Within PET-OMat-S (machine-learned potential), zirconium titanium silicide (ZrTiSi4) (No. 22) (-0.8% uniaxial strain along [010]) is found to have an E_strain of 0.747 meV atom⁻¹ and an applied uniaxial stress (σ > 0 for tension) of -1.865 GPa.

Within PET-OMAD-S (machine-learned potential), potassium tantalum niobium oxide (K2TaNbO6) (No. 25) (+1.2% shear strain between [001] and [100]) (remark: doubtful: the cells may differ in a second way, such as a distortion that only some of them made, so their differences needn't come from the stated change) is found to have an E_strain of 0.129 meV atom⁻¹ and a σ_shear of 0.960 GPa.

Li2AuAgSn2 intermetallic (No. 187) (-1% biaxial strain in the (0001) plane) was studied in PET-OMAD-S (machine-learned potential), where its E_strain equals 2.117 meV atom⁻¹ and its average in-plane stress (tensile positive) equals -1.823 GPa.

In3PAs2 (No. 25) (-2% biaxial strain in the (001) plane) was studied in r²SCAN, where its E_strain equals 6.006 meV atom⁻¹ and its average in-plane stress (tensile positive) equals -1.784 GPa.

A sheet of WMoS4 (-1% biaxial strain in its plane) was studied in GGA-PBE, where its E_strain equals 3.529 meV atom⁻¹ and its avg. in-plane σ_2D (tension > 0) equals -1.780 N/m.

Within SevenNet-l3i5 (machine-learned potential), FePtNi2 (R-3m) (+0.5% uniaxial strain along [0001]) is found to have an E_strain of 0.270 meV atom⁻¹ and an applied uniaxial stress (σ > 0 for tension) of 1.365 GPa.

Within GGA-PBEsol, CuAu-ordered Ga2SbAs (+2.25% shear strain between [110] and [001]) is found to have an E_strain of 1.687 meV atom⁻¹ and a σ_shear of 0.949 GPa.

hafnium titanium nitride (Hf2Ti3N5) (No. 166) (-1% biaxial strain in the (0001) plane) was studied in PET-OMat-S (machine-learned potential), where its E_strain equals 3.005 meV atom⁻¹ and its average in-plane stress (tensile positive) equals -4.656 GPa.

Within r²SCAN, silicon dicarbide (No. 164) (+1% biaxial strain in the (0001) plane) is found to have an E_strain of 3.086 meV atom⁻¹ and an average in-plane stress (tensile positive) of 5.725 GPa.

Within DFT-LDA, CuAu-ordered GaInP2 (+1.6% biaxial strain in the (001) plane) is found to have an E_strain of 3.883 meV atom⁻¹ and an average in-plane stress (tensile positive) of 1.745 GPa.

Within CHGNet 0.3.0+D3(BJ) (machine-learned potential), GaAl2P2As (No. 44) (+3% shear strain between [001] and [100]) is found to have an E_strain of 0.926 meV atom⁻¹ and a σ_shear of 0.355 GPa.

Within GGA-PBEsol, 2H-CuAlO2 (P63/mmc) (-3.6% biaxial strain in the (0001) plane) is found to have an E_strain of 31.91 meV atom⁻¹ and an average in-plane stress (tensile positive) of -14.88 GPa.

A sheet of WTe2 (+1.6% uniaxial strain in its plane, at right angles to a shortest lattice vector) was studied in GGA-PBEsol, where its E_strain equals 2.463 meV atom⁻¹ and its 2D uniaxial stress σ (positive in tension) equals 1.467 N/m.

Within GFN1-xTB (tight binding), tin germanide (SnGe) (No. 166) (-4.5% biaxial strain in the (11-20) plane) is found to have an E_strain of 20.07 meV atom⁻¹ and an average in-plane stress (tensile positive) of -2.242 GPa.

Within PET-MAD-S 1.6 (machine-learned potential), hexagonal La2O3 (P-3m1) (-1% uniaxial strain along [1-100]) is found to have an E_strain of 0.316 meV atom⁻¹ and an applied uniaxial stress (σ > 0 for tension) of -0.654 GPa.

tausonite (strontium titanium oxide) (+0.75% shear strain between [110] and [001]) was studied in GGA-PBEsol, where its E_strain equals 0.218 meV atom⁻¹ and its σ_shear equals 0.855 GPa.

hafnium zirconium oxide (Hf3ZrO8) (No. 38) (+1.6% uniaxial strain along [100], other dimensions held) was studied in optB88-vdW, where its E_strain equals 3.169 meV atom⁻¹ and its applied uniaxial stress (σ > 0 for tension) equals 5.700 GPa.

Within GGA-PBEsol, GeSiCSn (No. 31) (+1.5% uniaxial strain along [100]) (remark: doubtful) is found to have an E_strain of 2.150 meV atom⁻¹.

SiO2 (P6222) (-0.8% biaxial strain in the (10-10) plane) was studied in GGA-PBE, where its E_strain equals 1.344 meV atom⁻¹ and its average in-plane stress (tensile positive) equals -1.680 GPa.

hafnium germanate (No. 65) (-3% biaxial strain in the (001) plane) was studied in DFT-LDA, where its E_strain equals 28.07 meV atom⁻¹ and its average in-plane stress (tensile positive) equals -14.09 GPa.

HfZrTi2Nb2N6 (No. 156) (+2.4% biaxial strain in the (0001) plane) was studied in MACE-MPA-0 (machine-learned potential), where its E_strain equals 13.50 meV atom⁻¹ and its average in-plane stress (tensile positive) equals 8.264 GPa.

Within PET-MAD-S 1.6 (machine-learned potential), cesium indium niobium bromide (Cs4InNbBr12) (No. 166) (+1.6% uniaxial strain along [11-20]) is found to have an E_strain of 0.215 meV atom⁻¹ and an applied uniaxial stress (σ > 0 for tension) of 0.140 GPa.

Within r²SCAN, In2PAs (P-4m2) (+4.5% uniaxial strain along [001], other dimensions held) is found to have an E_strain of 14.59 meV atom⁻¹ and an applied uniaxial stress (σ > 0 for tension) of 3.882 GPa.

L10 FePt (P4/mmm) (-0.8% biaxial strain in the (001) plane) was studied in MEAM (force field), where its E_strain equals 1.168 meV atom⁻¹ and its average in-plane stress (tensile positive) equals -1.805 GPa.

zinc cadmium oxide (Zn2CdO3) (No. 36) (+3% biaxial strain in the (001) plane) was studied in PET-OMat-S+D3(BJ) (machine-learned potential), where its E_strain equals 11.38 meV atom⁻¹ and its average in-plane stress (tensile positive) equals 4.332 GPa.

Within DFT-LDA, silver(I) selenide (No. 19) (+0.75% biaxial strain in the (001) plane) (remark: doubtful: it relaxed to a cell whose proportions differ from the given one's by over 8%) is found to have an E_strain of 0.616 meV atom⁻¹ and an average in-plane stress (tensile positive) of 0.699 GPa.

Within GGA-PBE, Hf2GeSiO8 (No. 82) (+3% biaxial strain in the (110) plane, other dimensions held) (remark: doubtful) is found to have an E_strain of 25.07 meV atom⁻¹.

Hf3N2O3 (No. 63) (+2.25% uniaxial strain along [001], other dimensions held) was studied in MACE-MPA-0 (machine-learned potential), where its E_strain equals 6.065 meV atom⁻¹ and its applied uniaxial stress (σ > 0 for tension) equals 5.978 GPa.

Within PET-OMat-S (machine-learned potential), CoAg2Cu intermetallic (No. 25) (+3% biaxial strain in the (001) plane, other dimensions held) is found to have an E_strain of 18.85 meV atom⁻¹ and an average in-plane stress (tensile positive) of 6.288 GPa.

Within GGA-PBEsol, magnesium lead sulfide (MgPbS2) (No. 59) (+1% uniaxial strain along [100]) is found to have an E_strain of 0.565 meV atom⁻¹ and an applied uniaxial stress (σ > 0 for tension) of 0.874 GPa.

TaNb3As2P2 (No. 25) (-3.6% biaxial strain in the (001) plane, other dimensions held) was studied in PET-MAD-S 1.6 (machine-learned potential), where its E_strain equals 60.76 meV atom⁻¹ and its average in-plane stress (tensile positive) equals -17.57 GPa.

Mg3ZnO4 (Pmmm) (+2.25% shear strain between [001] and [100]) was studied in rigid-ion Morse (force field), where its E_strain equals 1.425 meV atom⁻¹ and its σ_shear equals 2.161 GPa.